According to r²SCAN, the (100) surface of BeCdSe2 [Pmn21] (11.7 Å film) has a surface energy of 0.32 J/m2.
According to r²SCAN, the (101) TiRu3Al2 surface [P4/mmm, No. 123] (11.4 Å thick) has a surface energy of 2.72 J/m2.
According to r²SCAN, the (001) Ca3Ni4In4 surface [I-43m, No. 217] (7.7 Å thick) has a surface energy of 1.19 J/m2.
At the PET-OMat-S (machine-learned potential) level, the (10-10) ZrNi2Sn surface [P6_3/mmc, No. 194] (7.3 Å thick) shows a surface energy of 1.86 J/m2.
At the GGA-PBEsol level, the (110) CaLaAuZn surface [F-43m, No. 216] (5.2 Å thick) shows a surface energy of 0.82 J/m2.
At the PET-OMAD-S (machine-learned potential) level, the (001) surface of BaAuGa [P213] (6.9 Å film) shows a surface energy of 0.66 J/m2.
At the r2SCAN+SOC level, a (100) slab of copper indium sulfide (CuInS2) [Pnma, No. 62] (12.8 Å thick) (remark: doubtful: it includes the strain energy of another functional's geometry) shows a surface energy of 0.38 J/m2.
According to r²SCAN, the (110) surface of Mn2IrAl [F-43m] (4.1 Å film) has a surface energy of 1.71 J/m2.